Calculated properties

| crystal | symmetry | case | functional | remark | result |
|---|---|---|---|---|---|
| β-silicon nitride | - | vacancy–carbon complex (VN–CN), charge +1, spin 1/2, on the N site with 3 Si at a mean 1.74 Å and the N site with 3 Si at a mean 1.74 Å, about C1 symmetry, nucleus: N with 3 Si at 1.73 to 1.75 Å, 3.09 Å from the atom with the most spin | PBEsol on HSE06 geometries | this charge is never the stable one | a_iso(¹⁴N) 2.35 MHz; axial part b of the ¹⁴N hyperfine interaction (A∥ = a_iso + 2b) 1.71 MHz; quadrupolar coupling constant C_Q for nitrogen-14 -1.94 MHz; atomic spin population (Voronoi partitioning) 0.033 electrons |
| InP (F-43m) with O on 3.12% of the P sites (6.1×10²⁰ cm⁻³) | - | periodic array of neutral dopants, at the undoped r2SCAN+rVV10 lattice, no spin-orbit coupling | r2SCAN meta-GGA | not checked against measurements; its carriers are neither clearly free nor bound | calculated mean in-gap impurity-band position ⟨E_IB⟩ − E_VBM 1.05 eV; calculated energy of the in-gap impurity band bottom with respect to the valence band edge 0.41 eV; calculated in-gap impurity band maximum above the valence band edge 1.17 eV; in-gap impurity band (IB) occupancy 50 %; O site-projected character of the impurity band (IB) within the bandgap 6 %; weight of the in-gap impurity band on the neighbors of O 37 % |
| polar orthorhombic (Pca21) HfO₂ with Mg on 3.12% of the cation sites and compensating vacancies on 1.56% of the O sites | - | (111) film at +2% biaxial strain, one quasi-random Hf31MgO63 cell, single domain, axis 1 the long one and 3 along the polarization as counted from fluorite | DFT-LDA | not checked against measurements | elastic stiffness C44 80 GPa; elastic stiffness C55 73 GPa; elastic stiffness C66 113 GPa |
| free-standing (110) slab of tetragonal (P42/nmc) Hf₀.₅Zr₀.₅O₂ with 12 cation layers | - | indexed on a 3.6 × 3.6 × 5.2 Å cell, Hf and Zr in alternate planes, bare | one-shot HSE06 on r2SCAN+rVV10 orbitals and geometries | not checked against measurements; it may have no barrier to the lower form; only metastable; the k-mesh can miss a band edge | ionisation energy I measured to the upper of the slab's two vacuum levels 8.30 eV; ionisation potential referenced to the lower of the two faces' vacuum levels 8.10 eV; electron affinity (EA) at the higher-vacuum-level face 3.10 eV; electron affinity χ at the face with the lower vacuum level 2.90 eV; calculated bandgap (counting any surface states) 5.19 eV |
| AlMe2Cl adsorbed on amorphous Al2O3 with 7.2 F per nm² | - | coverage 0.90 per nm², intact | ωB97M-V//r2SCAN+rVV10 | not checked against measurements; one small patch, and a learned potential made the glass; the surface is metastable, as it has a lower form; a bond of the surface opens | adsorption energy relative to half a free dimethylaluminium chloride molecule, [AlMe2Cl]2 -1.28 eV |
| Ga₂O₃ with an amorphous structure | - | Ga atom (bonded to 5 O; 3.79 Å from the defect) at interstitial H (charge -1; as H on metal; nearest metals Ga at 1.5 Å, Ga at 2.9 Å, Ga at 2.9 Å, Ga at 3.0 Å and Ga at 3.3 Å) | HSE06 on r2SCAN geometries | such values missed their lab check; a learned potential made the glass; usually not the lowest form at this charge; the sign means little, as η is near 1 | NQCC C_Q for Ga-71 6.6 MHz |
| Ti₅CuSb₃ | P6₃/mcm | r2SCAN structure | DFT (PBEsol) | - | mean Fermi velocity v_F 2.79 ×10⁵ m/s |
| 6-cation-layer free-standing (101̄0) slab of hexagonal wurtzite GaN (P63mc) | - | 2×1 cell, with 1 H2O taken up on each face per 33 Å² cell | r2SCAN+rVV10 | not checked against measurements | average bond length of 3-fold coordinated surface O 1.92 angstrom; Bader partial charge averaged over surface oxygen atoms bridging 3 cations -1.32 e |
| clean (111) surface of platinum | - | MoCl5 adsorbed on a full inhibitor layer of (dimethylamino)trimethylsilane (bound by SiMe3(NMe2) → SiC5H14N* + ½ H2; 1.8 per nm²), less one molecule per cell,, 1.67 nm² cell | transition-state theory on rev-vdW-DF2//r2SCAN+rVV10 | not checked against measurements; its electronic state is in doubt; with estimated vibrations | activation energy of non-dissociative desorption at 400 °C (Arrhenius) 2.93 eV; log10 of the first-order rate constant for molecular desorption in s⁻¹ at 250 °C -10.1; log10 of the first-order rate constant for molecular desorption in s⁻¹ at 400 °C -3.8; log10 of the first-order rate constant for molecular desorption in s⁻¹ at 550 °C 0.2 |
| gas-phase dissociative ionization e⁻ + La(iPr-fmd) → La + iPr-fmd⁺ (rearranged) + 2 e⁻ | - | iPr-fmd: N,N'-diisopropylformamidinato | B2GP-PLYP-D3(BJ)//ωB97X-D3(BJ) | not checked against measurements; a ground state's spin is unsure; spin-contaminated; an atom's spin-orbit lowering may be too small | thermodynamic threshold energy at 0 K 10.23 eV |
| an isolated pair of neutral H and Xe atoms | - | lowest electronic state found, spin-unrestricted | scalar-relativistic r2SCAN | - | N↑ − N↓ at 2 Å separation 1; N↑ − N↓ at 2.2 Å separation 1; N↑ − N↓ at 2.4 Å separation 1; N↑ − N↓ at 2.6 Å separation 1; N↑ − N↓ at 2.8 Å separation 1 |
| amorphous phase of In-Ga-Zn-O with 10:1:1 cation stoichiometry | - | O atom (bonded to 3 In; 1.75 Å from the defect) at an O vacancy (charge +2; the missing O was bonded to 3 In; nearest metals In at 1.7 Å, In at 2.3 Å, In at 2.4 Å, In at 3.1 Å and In at 3.3 Å) | r2SCAN meta-GGA | not checked against measurements; a learned potential made the glass; includes a lasting rearrangement of the glass; without the cell's charged background, about 0.2 eV higher per unit of positive charge; with the core hole its sign may differ | initial-state O 1s core-level shift (CLS) from the mean O binding energy in the defect-free film -0.01 eV; initial-state O 1s core-level shift (CLS) from the same atom's binding energy in the pristine structure 0.38 eV |
| the reaction Ti(NH2)F2* → Ti(HF)(NH)F* on N/Ti-terminated TiN(100) | - | - | RPBE//rev-vdW-DF2 | this method puts whole depositions too far uphill | ΔE_r (each adsorbed species calculated separately) 2.04 eV |
| gaseous WCp(NO) | - | name: (cyclopentadienyl)(nitrosyl)tungsten | binary-encounter-Bethe (BEB) theory on Hartree-Fock orbitals with an ωB97M-V threshold | not checked against measurements; its ionization threshold is unsure; Hartree-Fock's electronic state may differ from DFT's; a ground state's spin is unsure; spin-contaminated | total cross section for ionization by electron impact at 8 eV 0.208 Å²; total cross section for ionization by electron impact at 10 eV 0.663 Å²; total cross section for ionization by electron impact at 12 eV 1.82 Å²; total cross section for ionization by electron impact at 15 eV 3.63 Å²; total cross section for ionization by electron impact at 20 eV 7.08 Å²; total cross section for ionization by electron impact at 30 eV 12.4 Å² |
| bixbyite indium oxide | - | manganese substituting for indium (MnIn), charge 0, spin 2, on the In site with 6 O at a mean 2.19 Å, about C2 symmetry, nucleus: O with 3 In at 2.10 to 2.18 Å and 1 Mn at 2.30 Å, 2.3 Å from the atom with the most spin, mean of 2 alike | HSE06 hybrid DFT | - | ¹⁷O Fermi contact term -11.1 MHz; axial component of the ¹⁷O hyperfine tensor, (A∥ − A_iso)/2 -2.24 MHz; ¹⁷O quadrupolar coupling constant C_Q -1.74 MHz; electric field gradient asymmetry parameter 0.22; atomic spin population (Voronoi partitioning) 0.057 electrons; site-projected net spin of s character (PAW sphere) 0.005 electrons |
| wurtzite Al₀.₇₅Sc₀.₂₅N alloyed with B at 8.33% of the cation sites | - | (0001) film at +1% biaxial strain, one quasi-random Al32Sc12B4N48 cell | r2SCAN+rVV10 | - | effective coordination number (ECN) of Al 3.9; d_mean(Al), bond length 1.904 angstrom; effective coordination number (ECN) of B 2.9; d_mean(B), bond length 1.509 angstrom; effective coordination number (ECN) of Sc 4.0; d_mean(Sc), bond length 2.083 angstrom |
| the gas-phase dissociative ionization e⁻ + Si(OMe)3(OiPr) → Si(OMe)2(OiPr)⁺ + OCH3 + 2 e⁻ | - | - | PBE0-D3(BJ)//ωB97X-D3(BJ) | not checked against measurements | thermodynamic threshold energy at 0 K 11.01 eV |
| single In_Rh defect on a site 0.7 Å under the stepped (211) surface of Rh | - | - | rev-vdW-DF2 | this method missed its lab check on pure metals | E_subst for In replacing Rh, with μ(In) = E(InH₃, gas) − (3/2)E(H₂, gas) and μ(Rh) = E(solid Rh) per atom -3.78 eV; solute segregation energy (zero at the corresponding site 4.5 Å deep, negative where this site is more stable) -1.64 eV |
| (101)-oriented α-cristobalite SiO₂ with 4.9 single surface silanol groups per square nanometer | - | etch step (*O)3SiF + HCl(g) + H2O(g) → (*O)2SiClF + *OH + H2O(g) (HCl breaking the Si-O back bond, with H2O as the proton's relay), 1.63 nm² cell | HSE06-D3(BJ)//r2SCAN+rVV10 | r2SCAN+rVV10 missed its lab check on barriers; a better way to the gas may need less; a lower adsorbed state, with the proton already passed, may exist | effective activation energy E_a,eff (largest rise from any state to any subsequent state, desorption included) 1.90 eV |
| CH₃C(CH₃)OH* → CH₃C(CH₃)O* + H* on Co(0001) | - | - | harmonic transition-state theory on r2SCAN+rVV10//rev-vdW-DF2 | the same calculation in rev-vdW-DF2 missed its lab check on barriers | log10 of the forward rate constant in s⁻¹ at 200 °C 6.6; log10 of the forward rate constant in s⁻¹ at 300 °C 7.7; log10 of the forward rate constant in s⁻¹ at 400 °C 8.6; log10(k_rev/s⁻¹) at 300 °C, per site at unit coverages -2.8 |
| Si0.5Ge0.5(100), with OH on each dimer's Si and H on its Ge, on alternate sides of the row | - | surface Si atom (bonded to 3 Ge, and to O of the adsorbate; 2.8 Å below the adsorbate-free surface's top heavy atom) beside reacted H2O2 (split into O (on Si), OH (on Si) and H2O (with OH from the slab, with no bond to the surface)), coverage 0.82 per nm² | r2SCAN+rVV10 | one random arrangement of the alloy; other products may be lower | d_min(Si–Ge) 2.37 angstrom; Si-Ge bond length (max) 2.39 angstrom; substrate–adsorbate bond distance d(Si–O) 1.67 angstrom |
| CH₃NC(CH₃)NCH* → CH₃NC(CH₃)NC* + H* on Ru(101̄5) | - | - | r2SCAN+rVV10//rev-vdW-DF2 | not checked against measurements | ΔE_r (each adsorbed species calculated separately) -0.55 eV |
| H₃O⁺-assisted hydrolysis of TaO(OH)₂–OTaO(OH)₂ (a cluster mimicking Ta₂O₅) at the Ta–O bond in water | - | 2 further explicit waters, etchant at 1 mol/L, hydrolysis | ωB97M-V/SMD//B3LYP-D4 | this method missed its lab check; the metal has fewer neighbors than in many solids, so may react far more easily than its film; the metal may hold too few waters; ωB97M-V's barriers on metals are below measured ones; forms with a further bridge, which can be much lower, were left out | Gibbs energy of activation at 25 °C taken as the largest increase from the reactants or any preceding minimum 68.5 kJ/mol; log₁₀(k_TST/s⁻¹) per bond (25 °C, [etchant] = 1 M) 0.8 |
| AlN(0001) with a mixed 3:1 NH₂:NH₃ termination, one group on every top Al atom | - | (ethylcyclopentadienyl)(pyrrolyl)ruthenium adsorbed, 1.00 nm² cell | transition-state theory on rev-vdW-DF2//r2SCAN+rVV10 | not checked against measurements; the polar slab has an unscreened field | activation energy of non-dissociative desorption at 250 °C (Arrhenius) 0.60 eV; log10 of the first-order rate constant for molecular desorption in s⁻¹ at 150 °C 10.6; log10 of the first-order rate constant for molecular desorption in s⁻¹ at 250 °C 12.0; log10 of the first-order rate constant for molecular desorption in s⁻¹ at 350 °C 12.9 |